Calculated properties

With r²SCAN+rVV10, we obtain for KNa7Pt8As8S16 (P1) a density of 5.48 g/cm³, an energy above competing phases of 9 meV/atom and a cohesive energy of 4.03 eV/atom.